Simulation summary

Formula, Case, Theory, Remark, Result
Si(001)-(2×1) with first-layer atoms of Ge and all other surface sites capped by H, "reaction SiHCl* → Si* + HCl(g) (elimination from an adsorbed fragment; the group's Cl leaves with one of its own H atoms) bridging neighbouring atoms of two dimers in one row (Ge and Ge), in-plane supercell area 2.36 nm²", r2SCAN+rVV10, -, Cl-H distance at the transition state (a bond that the reaction forms) 1.36 Å; Si-Cl distance at the transition state (a bond that the reaction breaks) 3.21 Å; Si-H distance at the transition state (a bond that the reaction breaks) 2.06 Å; lower bound on the transition state's imaginary frequency 101 cm-1
otherwise clean silicon (001)-2×1 surface with one tin atom just beneath the site, "reaction Cl* + H* → HCl(g) (recombinative desorption) at the two atoms of one dimer (Si-Cl and Si-H), in-plane supercell area 2.36 nm²", r2SCAN+rVV10, the saddle may be that of another motion, Cl-H distance at the transition state (a bond that the reaction forms) 1.29 Å; Si-H distance at the transition state (a bond that the reaction breaks) 3.55 Å; Si-Cl distance at the transition state (a bond that the reaction breaks) 2.74 Å; lower bound on the transition state's imaginary frequency 121 cm-1
"Ge(001)-(2×1):Cl surface, apart from the reacting sites", "reaction Cl* + H* → HCl(g) (recombinative desorption) at the two atoms of one dimer (Ge-Cl and Ge-H), in-plane supercell area 2.56 nm²", r2SCAN+rVV10, -, Cl-H distance at the transition state (a bond that the reaction forms) 1.46 Å; Ge-H distance at the transition state (a bond that the reaction breaks) 2.02 Å; Ge-Cl distance at the transition state (a bond that the reaction breaks) 2.46 Å; lower bound on the transition state's imaginary frequency 294 cm-1